With PBEsol (partly with r2SCAN force constants) + T-matrix, we obtain for Co on Si's site in 3C-SiC (F-43m) (charge +1) (remark: not checked against measurements; the defect's scattering is probably a little low; a charged defect's resonance can depend on the cell's size; from a small supercell, whose images affect the defect strongly) a lowest resonant phonon-scattering frequency (sharp or broad, from the scattering phase shifts) of 6.6 THz.
Calculations on substitutional Ta on the Ga site in corundum-type Ga₂O₃ (defect charge of +2) with HSE06 (partly with r2SCAN force constants) + T-matrix (remark: not checked against measurements; the defect's scattering is probably a little low; a charged defect's resonance can depend on the cell's size) yield a lowest resonant phonon-scattering frequency (sharp or broad, from the scattering phase shifts) of 2.9 THz.
With PBEsol (partly with r2SCAN force constants) + T-matrix, we obtain for the Na interstitial in cubic diamond (C) (defect charge of +1) (remark: not checked against measurements; from a small supercell, whose images affect the defect strongly) a lowest resonant phonon-scattering frequency (sharp or broad, from the scattering phase shifts) of 12 THz.
Calculations on Au on Al's site in wurtzite AlN (P63mc) (charge -2) with r2SCAN + T-matrix (remark: not checked against measurements; the defect's scattering is probably a little low; a charged defect's resonance can depend on the cell's size; rough, as an atom is too loosely held to be harmonic) yield a lowest resonant phonon-scattering frequency (sharp or broad, from the scattering phase shifts) of 0.90 THz.